{"compound": "bare Mo(110) surface", "system": "reaction SiH2* → SiH* + H* (further dissociation; following SiH4 → SiH3* + H* and then SiH3* → SiH2* + H*; the grafted Si is bonded to four Mo of the surface), 1.12 nm² slab cell", "method": "RPBE//r²SCAN+rVV10", "remark": "not checked against measurements", "reaction energy [eV]": -0.13, "ΔE_rxn, product at the best site found [eV]": -0.36}
{"compound": "Rh(cyclo[CCHCHCHCH])(CO)2 adsorbed on Al/Rh-terminated RhAl(110)", "method": "RPBE//rev-vdW-DF2", "remark": "the same calculation in rev-vdW-DF2 missed its lab check", "E_f (vs. Rh(s), CH₄(g), H₂O(g), H₂(g)) [eV]": 10.35}
{"compound": "gas-phase dissociative ionization e⁻ + SiHMe(OEt)2 → SiH(OEt)2 + CH3⁺ + 2 e⁻", "method": "PBE0-D3(BJ)//ωB97X-D3(BJ)", "remark": "not checked against measurements", "thermochemical onset at 0 K [eV]": 13.88}
{"compound": "gaseous InCl3", "system": "name: indium trichloride", "method": "binary-encounter-Bethe (BEB) theory on Hartree-Fock orbitals with an ωB97M-V threshold", "remark": "not checked against measurements", "⟨σ_ion v⟩ for Maxwellian electrons at kT_e = 2 eV [m³/s]": 1.9e-16, "⟨σ_ion v⟩ for Maxwellian electrons at kT_e = 3 eV [m³/s]": 2e-15, "⟨σ_ion v⟩ for Maxwellian electrons at kT_e = 5 eV [m³/s]": 1.5e-14, "⟨σ_ion v⟩ for Maxwellian electrons at kT_e = 10 eV [m³/s]": 8.6e-14}
{"compound": "an isolated pair of neutral Os and Pt atoms", "system": "lowest electronic state found, spin-unrestricted", "method": "scalar-relativistic LDA", "remark": "unlike r2SCAN's", "net number of unpaired electrons at 1 Å": 2, "net number of unpaired electrons at 1.2 Å": 0.00, "net number of unpaired electrons at 1.8 Å": 2}
{"compound": "bare CoSi2(111), ending in a Si-Co-Si trilayer", "system": "C atom (bonded to 2 H and 2 C; one of 2 alike) of intact adsorbed BuSH, coverage 0.91 per nm²", "method": "PBEsol ΔSCF on r²SCAN+rVV10 geometries", "remark": "not checked against measurements; the hole is probably overscreened in this small cell", "core-level C 1s binding-energy shift (relative to C bonded to 2 H and 2 C in gaseous BuSH, 1.52 and 1.53 Å from its heavy neighbours, after adding the adsorbate-free surface's work function) [eV]": -0.75}
{"compound": "Cl substituting for Si at the coincidence interface of Si-terminated NiSi2(111) with Ti-terminated TiN(111)", "system": "one solute atom per 0.88 nm², matched at 7:12 surface cells, rotated by 10.9°, TiN strained by -2.8% and -2.8%", "method": "r²SCAN", "remark": "not checked against measurements; an idealized interface, with no sites tried inside the TiN; the conductor would break within itself first", "surface segregation energy from a substitutional site in bulk NiSi₂ to the TiN fracture surface (negative if favorable) [eV]": -5.55}
{"compound": "the aqueous cleavage of the Ge-Si bond of Ge(SiH3)2F-SiH3 (a cluster model of SiGe) by water", "system": "3 further explicit waters, in pure water, associative path", "method": "r²SCAN-D4/SMD//B3LYP-D4", "remark": "this method missed its lab check", "ΔG of the reactant complex vs. separated reactants (25 °C) [kJ mol⁻¹]": 14.6, "G_rel of the second TS (Ge–Si bond rupture with 2 H transfers, 25 °C, isolated reactants = 0) [kJ mol⁻¹]": 154.5, "G_rel of the product complex (25 °C, reference: infinitely separated reactants) [kJ mol⁻¹]": 5.1}
{"compound": "polar orthorhombic (Pca21) HfO2 with Ba on 3.12% of the cation sites and compensating vacancies on 1.56% of the O sites", "system": "(001) film at -1% biaxial strain, one quasi-random Hf31BaO63 cell, uniform polarization reversal through the tetragonal structure", "method": "r²SCAN+rVV10", "remark": "not checked against measurements", "switching barrier Eb [meV per formula unit]": 97.7, "energy difference between the reversed and initial states at fixed dopant positions [meV per formula unit]": 58.9, "½ΔP on switching, c-axis component [μC cm⁻²]": 50.9}
{"compound": "amorphous InGaZnO4 of low density (4.75 g/cm³)", "system": "Zn atom (bonded to 3 O and 1 H; to 4 O without the defect; 1.77 Å from the defect) at an O vacancy holding one H (charge -1; as H on metal; the missing O was bonded to 1 Ga and 3 Zn; nearest metals Ga at 1.7 Å, Zn at 1.8 Å, Zn at 2.1 Å, Ga at 3.7 Å and In at 3.7 Å)", "method": "LAK on r²SCAN geometries", "remark": "such values missed their lab check; a learned potential made the glass; it may ionize in a larger cell; metals trap two of the electrons, and in HSE06 such forms are almost never as stable as charge +1", "⁶⁷Zn C_Q [MHz]": -20.0}
{"compound": "a-Al₂O₃ with an OH site density of 7.2 sites/nm²", "system": "WF6 adsorbed on a full inhibitor layer of bis(dimethylamino)dimethylsilane (bound by SiMe2(NMe2)2 + H* → SiC4H12N* + C2H7N; 1.8 per nm²), lateral cell area: 1.11 nm²", "method": "transition-state theory on HSE06-D3(BJ)//r²SCAN+rVV10", "remark": "not checked against measurements; one patch of a glass that a learned potential made; the slab has a lower form; with estimated vibrations", "250 °C rate constant for desorption as the intact molecule, as log10(k/s⁻¹)": 13.0}
{"compound": "Si(100)-(2×1), with one H on each dimer atom", "system": "reaction Si-H* + MoCl5 → Si-Cl* + MoHCl4 at a full inhibitor layer of butylphosphonic acid (bound by BuPO3H2 + H* → PC4H10O3* + H2; 5.1 per nm²), 1.18 nm² cell, gas at 10 Pa", "method": "transition-state theory on rev-vdW-DF2//r²SCAN+rVV10", "remark": "not checked against measurements; a surface atom is drawn up, over an unknown barrier; from a constrained structure, not a true saddle; other bonds change too; the final products' energy is unknown; with estimated vibrations", "log10 of the net rate per site in s⁻¹ at 250 °C, ignoring competing reactions": -23.0, "log10 of the net rate per site in s⁻¹ at 400 °C, ignoring competing reactions": -17.9, "log10 of the net rate per site in s⁻¹ at 550 °C, ignoring competing reactions": -14.7}
{"compound": "pristine InP(110) after adsorption of 8.2 HF/nm²", "system": "lateral cell area of 1.47 nm²", "method": "r²SCAN+rVV10", "remark": "a rebuilt layer, which a real surface needn't reach", "pre-modification mean Bader charge of surface In that becomes bonded to 1 added F [e]": 0.93, "average Bader charge on surface In atoms with 1 added F, after surface modification [e]": 1.22, "dbb(In–P), mean over intact back bonds, before modification, surface In bonded to 1 added F [angstrom]": 2.563, "avg. In-P back bond length, modified surface, intact bonds, surface In with 1 added F [angstrom]": 2.535}
{"compound": "HfCl₄ bound to hydroxylated bixbyite-phase In₂O₃(111), areal density of bridging OH 3.4/nm²", "system": "undissociated, 0.56 molecules/nm²", "method": "ωB97M-V//r²SCAN+rVV10", "remark": "not checked against measurements; at best metastable, as a reacted form is lower in r2SCAN+rVV10; a bond of the surface opens", "adsorbate binding energy Eb (more negative = stronger binding) [eV]": -3.30}
{"compound": "amorphous In-Ga-Zn oxide (In:Ga:Zn = 3:1:1)", "system": "O atom (bonded to 4 In; 2.84 Å from the defect) at interstitial H (charge +1; as a hydroxyl; nearest metals In at 2.6 Å, In at 2.6 Å, In at 2.8 Å, In at 2.9 Å and In at 3.1 Å)", "method": "LAK on r²SCAN geometries", "remark": "such values missed their lab check; a learned potential made the glass", "¹⁷O C_Q [MHz]": 1.70}
{"compound": "a-SiO₂ with an OH site density of 4.1 sites/nm²", "system": "reaction CF3C2H4SH → C3H4F3S* + H* (by S-H scission, opening one of the surface's Si-O bonds), lateral cell area: 1.45 nm²", "method": "r²SCAN+rVV10", "remark": "one patch of a glass that a learned potential made; the slab has a lower form", "d_H-O (new bond, product state) [angstrom]": 0.97, "d_S-Si (new bond, product state) [angstrom]": 2.12}
{"compound": "the reaction cyclo[C(C(CH2)2)CH(O)CHC(C)CHCH]* + O* → cyclo[C(C(CH)(CH2))CH(O)CHC(C)CHCH]* + OH* on Ru(0001)", "method": "optB88-vdW//rev-vdW-DF2", "remark": "not checked against measurements", "reaction energy with each species adsorbed separately [eV]": 1.05}
{"compound": "the gas-phase reaction Cd(OH) → Cd + OH", "method": "a collision-limit estimate on ωB97M-V//PBE0-D3(BJ)", "remark": "not checked against measurements", "upper bound on log10(k∞/s⁻¹) at 200 °C": -1.0, "upper bound on log10(k∞/s⁻¹) at 300 °C": 1.7, "upper bound on log10(k∞/s⁻¹) at 400 °C": 3.6}
{"compound": "N3≡Ga• dangling bond near the Si₃N₄/Al₀.₂₅Ga₀.₇₅N polar-face interfaces", "system": "0.6 Å into the Al0.25Ga0.75N from interface 1, the metal face, (0001), of Al0.25Ga0.75N against Si3N4, total charge 0, reaction: among the atoms of Ga• + HF, a step that breaks Al-H and N-H and forms H-H", "method": "LC-ωPBE", "remark": "one path at one site in one model; a more direct path may be much lower; a carrier stays in the bands, so the reacting atoms have another charge; not checked against measurements", "Ea (forward) [eV]": 1.04, "backward barrier [eV]": 0.13}
{"compound": "single Ca interstitial in H-free a-SiOC containing 9% C", "system": "most stable site in each amorphous cell, cell-averaged", "method": "PBEsol on r²SCAN geometries", "remark": "not checked against measurements; the glass is a bond-switching model; charge or spin leaves the guest in some cells; a charge between them is left out, as it didn't stay on the guest", "(2+/0) charge transition level above the VBM [eV]": 2.57}
{"compound": "gaseous In(OiPr)2", "system": "name: diisopropoxoindium", "method": "binary-encounter-Bethe (BEB) theory on Hartree-Fock orbitals with an ωB97M-V threshold", "remark": "not checked against measurements", "total ionization cross section at an incident electron energy of 50 eV [Å²]": 20.4, "total ionization cross section at an incident electron energy of 70 eV [Å²]": 22.2, "total ionization cross section at an incident electron energy of 100 eV [Å²]": 22.1, "total ionization cross section at an incident electron energy of 200 eV [Å²]": 18.1, "total ionization cross section at an incident electron energy of 500 eV [Å²]": 11.0, "total ionization cross section at an incident electron energy of 1000 eV [Å²]": 6.76}
{"compound": "gas-phase ion-pair formation e⁻ + Zn(OEt) → Zn⁺ + OEt⁻ + e⁻", "method": "r²SCAN-D4//ωB97X-D3(BJ)", "remark": "not checked against measurements", "thermochemical onset at 0 K [eV]": 9.15}
{"compound": "HfSiO4", "space_group": "I41/amd", "system": "Si on Hf's site, charge -2, C1 symmetry, atom: the defect's Si, with 3 O as neighbours", "method": "r²SCAN", "largest principal self-force constant with all other atoms frozen [eV/Å²]": 10.8, "middle eigenvalue of the on-site force-constant matrix with all other atoms held fixed [eV/Å²]": 9.09, "smallest eigenvalue of the on-site force-constant matrix with all other atoms held fixed [eV/Å²]": 7.04}
{"compound": "gas-phase dissociative electron attachment e⁻ + MoCl5(NHtBu) → MoCl4(NHtBu) + Cl⁻", "method": "r²SCAN-D4//ωB97X-D3(BJ)", "remark": "not checked against measurements; the neutral has a lower form", "thermochemical onset at 0 K [eV]": -2.04}
{"compound": "amorphous indium-zinc oxide (1:5 In:Zn)", "system": "O atom (bonded to 1 In and 3 Zn; 2.75 Å from the defect) at an O vacancy holding one H (charge -1; as H on metal; the missing O was bonded to 1 In and 3 Zn; nearest metals Zn at 1.8 Å, Zn at 2.2 Å, In at 2.3 Å, Zn at 2.5 Å and Zn at 3.1 Å)", "method": "LAK on r²SCAN geometries", "remark": "such values missed their lab check; a learned potential made the glass; it may ionize in a larger cell; metals trap two of the electrons, and in HSE06 such forms are almost never as stable as charge +1", "¹⁷O C_Q [MHz]": 3.63}
{"compound": "decomposition of surface-bound CHNH₂ to surface-bound CHNH and hydrogen adatom on Cu(111)", "method": "harmonic transition-state theory on optB88-vdW//rev-vdW-DF2", "remark": "the same calculation in rev-vdW-DF2 missed its lab check on barriers", "lg(k_fwd/s⁻¹) at 200 °C": 3.2, "lg(k_fwd/s⁻¹) at 300 °C": 4.9, "lg(k_fwd/s⁻¹) at 400 °C": 6.2, "log10 of the reverse rate coefficient in s⁻¹ per surface site at 300 °C, for unit coverages of the reacting species": 5.4}
{"compound": "isolated neutral Pt–Au atom pair", "system": "lowest electronic state found, classical scattering, repulsive part of the potential, vs. center-of-mass energy", "method": "scalar-relativistic CCSD(T)", "remark": "not checked against measurements", "diffusion cross-section Q⁽¹⁾ at E = 100 eV [Å²]": 5.80, "diffusion cross-section Q⁽¹⁾ at E = 300 eV [Å²]": 3.88}
{"compound": "non-crystalline Ga₂O₃", "system": "O atom (neighbours Ga at 1.90 Å (which has 4 O), Ga at 1.91 Å (4 O), Ga at 1.96 Å (5 O); 2.48 Å from the defect) at an O vacancy (charge +2; the missing O was bonded to 3 Ga; nearest metals Ga at 2.3 Å, Ga at 2.4 Å, Ga at 2.7 Å, Ga at 3.0 Å and Ga at 3.3 Å)", "method": "r²SCAN with a full core hole", "remark": "such values missed their lab check; a learned potential made the glass", "O K-edge XAS onset shift vs. the same atom in the defect-free structure [eV]": -0.09, "shift in the center of gravity of the O K-edge absorption relative to the same atom without the defect [eV]": -0.23}
{"compound": "gas-phase dissociative electron attachment e⁻ + InMe(iPr) → InMe + iPr⁻", "method": "PBE0-D3(BJ)//ωB97X-D3(BJ)", "remark": "not checked against measurements", "thermochemical onset at 0 K [eV]": 1.10}
{"compound": "silicon carbodiimide nitride", "space_group": "Aea2, orthorhombic", "system": "F interstitial (Fᵢ)", "method": "r²SCAN", "remark": "the spin is unsure; a lower state may be missing; the guest may have taken a host atom's site", "number of unpaired spins in charge state 0": 1, "F site-projected magnetic moment inside the PAW augmentation sphere, defect charge 0 [μ_B]": 0.00}
{"compound": "Fe-doped monoclinic ZrO₂ (P21/c) with Fe on 12.5% of cation sites and charge-compensating vacancies on 3.12% of O sites", "system": "cell and ions relaxed to zero stress, single Zr₂₈Fe₄O₆₂ SQS cell", "method": "r²SCAN+rVV10", "β angle [°]": 98.8, "cell volume divided by the number of cation sites [Å3]": 34.44, "M_tot per cell (spin only, FM start) [μ_B]": 20}
{"compound": "reaction SiH* → H* + Si* on Si-terminated NiSi₂(111)", "method": "harmonic transition-state theory on RPBE//rev-vdW-DF2", "remark": "no saddle, and the path may rise further", "lg(k_fwd/s⁻¹) at 200 °C": 11.8, "lg(k_fwd/s⁻¹) at 300 °C": 12.0, "lg(k_fwd/s⁻¹) at 400 °C": 12.1, "log10 of the reverse rate coefficient in s⁻¹ per surface site at 300 °C, for unit coverages of the reacting species": 9.3}